Calculated properties

Q: What does DFT-LDA give for Be-substituted rocksalt MgO (2 Be_Mg per 16-f.u. cell) (one quasi-random cell, (111) film clamped to the lattice of VN, space group P1, pseudocubic axes a ≤ b ≤ c, single domain at 0 K and fixed strain) (remark: the same calculation in r2SCAN+rVV10 missed its lab check; r2SCAN+rVV10 misses the rise in permittivity seen in real (Be,Mg)O films)?
A: The lowest principal static permittivity is 9.02, the middle principal static permittivity is 10.3 and the highest principal static permittivity is 10.7.

Task: estimate the DFT-LDA result for perovskite CaTiO3 with 2 Ga for Ti and 1 O vacancy in 8 formula units (lowest arrangement found, stress-free, space group Pm, pseudocubic axes a ≤ b ≤ c, single domain at 0 K and fixed strain) (remark: the same calculation in r2SCAN+rVV10 missed its lab check; functionals disagree over twofold along one direction; the cell is polar, so this may be a frozen ferroelectric's response; r2SCAN+rVV10 overestimates undoped CaTiO3's permittivity).
Answer: lowest principal static permittivity 60.4, middle principal static permittivity 63.1 and highest principal static permittivity 118

Task: estimate the r2SCAN+rVV10 with PBEsol's Born charges and ε∞ result for Sr2TiO4:La,Al (RP structure, 2 La_Sr and 2 Al_Ti per 4 f.u.) (lowest arrangement found, stress-free, space group Pmma, the ideal Ruddlesden-Popper cell's axes a ≤ b, single domain at 0 K and fixed strain) (remark: this method missed its lab check).
Answer: lowest principal static permittivity 19.9, middle principal static permittivity 24.5 and highest principal static permittivity 27.7

Task: estimate the r2SCAN+rVV10 with PBEsol's Born charges and ε∞ result for a rutile-type TiO2–GeO2 superlattice with (001) interfaces (5 then 1 cation planes per repeat, cell relaxed to zero stress and then held fixed, C2/m symmetry, axes referred to ideal rutile with a ≤ b, one domain, 0 K) (remark: this method missed its lab check; undoped rutile TiO2 comes out much too soft).
Answer: lowest principal static permittivity 128, middle principal static permittivity 131 and highest principal static permittivity 162

Task: estimate the DFT-LDA result for perovskite CaTiO3 with 1 Al substituting for Ti and 1 H interstitial per 8 formula units (0 K clamped monodomain response, lowest-energy atomic arrangement found, zero-stress geometry in P1, axes a_pc ≤ b_pc ≤ c_pc) (remark: the same calculation in r2SCAN+rVV10 missed its lab check; the cell is polar, so this may be a frozen ferroelectric's response; r2SCAN+rVV10 overestimates undoped CaTiO3's permittivity).
Answer: lowest principal static permittivity 73.4, middle principal static permittivity 99.9 and highest principal static permittivity 113

Task: estimate the r2SCAN+rVV10 with PBEsol's Born charges and ε∞ result for rutile TiO2 codoped with 1 Al_Ti and 1 Ta_Ti per 8 f.u. (film orientation: (001), biaxial strain: 0%, space group: Cm, configuration: lowest in energy found, axes: ideal rutile with a ≤ b, conditions: single domain, 0 K, fixed strain) (remark: this method missed its lab check; the cell is polar, so this may be a frozen ferroelectric's response; undoped rutile TiO2 comes out much too soft).
Answer: lowest principal static permittivity 85.3, middle principal static permittivity 88.9 and highest principal static permittivity 146

Task: estimate the DFT-LDA result for Al-substituted rutile TiO2 (12-f.u. supercell, 2 Al_Ti, 1 oxygen vacancy) (one quasi-random cell, stress-free, space group P1, the ideal rutile cell's axes a ≤ b, single domain at 0 K and fixed strain) (remark: the same calculation in r2SCAN+rVV10 missed its lab check; the cell is polar, so this may be a frozen ferroelectric's response; undoped rutile TiO2 comes out much too soft).
Answer: lowest principal static permittivity 79.5, middle principal static permittivity 138 and highest principal static permittivity 157

Task: estimate the DFT-LDA result for Al-substituted rutile TiO2 (8-f.u. supercell, 2 Al_Ti, 1 oxygen vacancy) (-1% biaxially strained (100) film, most stable arrangement identified, space group P1, axes as in ideal rutile, single-domain state at constant strain and 0 K) (remark: the same calculation in r2SCAN+rVV10 missed its lab check; undoped rutile TiO2 comes out much too soft).
Answer: lowest principal static permittivity 26.9, middle principal static permittivity 36.8 and highest principal static permittivity 60.0